Computed values

With HSE, we obtain for KAg2AlF6 (space group R-3) a computed widest DOS gap near the Fermi level E_F of 4.576 eV and a computed occupied-unoccupied gap of 4.576 eV.

With GGA-PBEsol, we obtain for the PtAu4Ag4(100) surface (space group I4/mmm) (8.5-Å-thick slab) an electron work function of 4.55 eV.

Calculations on MgIn2Po4 (space group I-42m) with GGA-PBEsol yield a G_H of 11.45 GPa, a Hill-averaged Young's modulus of 30.12 GPa, an elastic stiffness constant C11 of 39.28 GPa, an elastic stiffness constant C12 of 26.45 GPa, an elastic stiffness constant C13 of 21.41 GPa and an elastic stiffness constant C33 of 31.88 GPa.

Calculations on a neutral O interstitial in TaFePt14 (space group P4/mmm) (32-atom cell, from the pure elements) with r²SCAN yield an E_f of 2.14 eV.

Calculations on neutral interstitial niobium in NbWV2S8 (space group Pmm2) (cell size N_atoms = 24) with OFR2 yield a density of electronic states g(E) within roughly 0.4 eV on either side of the Fermi level of 0.318 states/eV per atom, a M_tot per cell of 0.017 Bohr magnetons and a largest single-site spin moment (m_max) of 0.020 Bohr magnetons.

Calculations on the IrNiCu2(110) surface (space group P4mm) (5.5-Å-thick slab) with HSE yield a computed E_g of 0.00 eV.

With PET-MAD-S 1.6 (machine-learned potential), we obtain for Na2ZnSiSe4 (space group I-4) (remark: without LO-TO splitting) a highest optical phonon frequency at Γ of 414 cm⁻¹.

With r²SCAN, we obtain for the LiAgMoO4(100) surface (space group I-4) (5.0-Å-thick slab) a CBM depth below vacuum of 3.69 eV.

Calculations on TaTcIrAl (space group F-43m) with r²SCAN yield a volume of 14.9 Å³ per atom.

Calculations on a sheet of HfSeH2 (space group R-3m) (1 layer) with r2SCAN+rVV10 (remark: doubtful: it includes the strain energy of another functional's geometry) yield a formation energy per atom of -0.84 eV atom⁻¹.

With r2SCAN+SOC, we obtain for a bismuth-on-tin substitution in HfTaSn2S8 (space group C2/m) (1 of 4 replaced) (remark: doubtful: it includes the strain energy of another functional's geometry) a substitution energy E_sub of 1.81 eV.

With r2SCAN+SOC, we obtain for a neutral vacant molybdenum site in Ti2MoAl (space group P4/mmm) (cell size N_atoms = 32) a density of electronic states g(E) within roughly 0.4 eV on either side of the Fermi level of 0.728 states/eV per atom.

Calculations on a neutral vacant mercury site (site 2 of 2) in Hg2Zn4S5Se (space group P3m1) (pure-element reservoirs, 36-atom supercell) with r2SCAN+D3(BJ)-ATM yield an E_f of 2.44 eV.

Calculations on the BaSbAs(11-20) surface (space group P3m1) (7.2-Å-thick slab) with HSE (remark: doubtful: it includes the strain energy of another functional's geometry) yield a surface energy of 0.30 J/m2.

Calculations on Zn4Cd3InGa4 (space group I4mm) with PET-MAD-S 1.6 (machine-learned potential) yield a maximum zone-centre vibrational frequency of the computational cell of 203.9 cm⁻¹ and an E_mix (ref. ZnInGa and ZnCdGa, both P4/nmm) of 2.915 meV/atom.

With DFT-LDA, we obtain for MnFeCo3Ni3 (space group Pmmm) a density of electronic states g(E) within roughly 0.4 eV on either side of the Fermi level of 1.338 states/eV per atom, a spin polarization around the Fermi energy of -15.98 % and a largest single-site spin moment (m_max) of 2.817 Bohr magnetons.

With r2SCAN+SOC, we obtain for the BaCaGe(100) surface (space group Pnma) (12.7-Å-thick slab) (remark: doubtful) an electron work function of 3.60 eV.

With TASK, we obtain for the FePt3(10-10) surface (space group P63/mmc) (9.5-Å-thick slab) a net spin moment of 1.23 μ_B/atom.

With HISS, we obtain for a (100) film of V5Mo2 (about 9 Å thick ({332} on the underlying cubic axes), with Cr for the outermost V) an electron work function of 4.25 eV.

Calculations on a neutral vacant iron site in huntite-type LaFe3B4O12 (cell size N_atoms = 40) with TASK (remark: not the ground state) yield a M_tot per cell of 22 Bohr magnetons and a largest single-site spin moment (m_max) of 4.251 Bohr magnetons.

With r²SCAN, we obtain for Sc9ZrIn2 (space group P4/mmm) a density of electronic states g(E) within roughly 0.4 eV on either side of the Fermi level of 1.282 states/eV per atom.

With r2SCAN+D3(BJ)-ATM, we obtain for a 2D sheet of Hf2TiS5Se a valence band maximum below the vacuum level of 6.29 eV.

Calculations on a bismuth-on-sulfur substitution (site 1 of 2) in InPS2Se2 (space group P1) (1 of 12 replaced) with GGA-PBEsol yield a M_tot per cell of 1 Bohr magnetons and a largest single-site spin moment (m_max) of 0.248 Bohr magnetons.

Calculations on the Sc2Ti2Sn2O(100) surface (space group I4/mmm) (4.1-Å-thick slab) with DFT-LDA (remark: doubtful: it includes the strain energy of another functional's geometry) yield a surface energy of 1.61 J/m2.

Calculations on a lithium-on-silver substitution (next to 9 Ag and 1 Sc) in ScAg5 (space group P4/mmm) (1 of 20 replaced) with HSE12s yield a density of electronic states g(E) within roughly 0.4 eV on either side of the Fermi level of 0.354 states/eV per atom.

With GGA-PBEsol, we obtain for pseudobrookite-type Sc2TiO5 a frequency of the lowest Γ-point optical mode (negative values denote imaginary frequencies) of 101.2 cm⁻¹.

With HISS, we obtain for the (100) surface of YbMn2Ge2 (space group I4/mmm) (5.8 Å film) a density of electronic states g(E) within roughly 0.2 eV on either side of the Fermi level of 0.320 states/eV per atom, a spin polarization around the Fermi energy of -6.15 % and a largest single-site spin moment (m_max) of 3.731 Bohr magnetons.

Calculations on a molybdenum-on-palladium substitution in L12 PdCu3 (12.5% Mo substitution) with DFT-LDA yield a density of electronic states g(E) within roughly 0.4 eV on either side of the Fermi level of 0.506 states/eV per atom.

With PET-OMAD-S (machine-learned potential), we obtain for the Au3InSbBi(010) surface (space group P21/m) (6.1-Å-thick slab) a surface energy of 0.64 J/m2.

With r²SCAN, we obtain for a cobalt-on-nickel substitution in Ta3Ni (space group Pm-3n) (1 of 8 replaced) a lattice parameter a of 5.062 Å, an average distance from the impurity site to the 12 nearest atoms of 2.820 Å and a relative change in volume per atom of -0.121 %.

Calculations on bismuth oxysulfide (space group C2/c) with BLYP yield a computed widest DOS gap near the Fermi level E_F of 1.343 eV and a computed occupied-unoccupied gap of 1.343 eV.

With r²SCAN, we obtain for Ag2AlGaCl2Br6 (space group P1) a CBM effective mass of 0.46 m_e.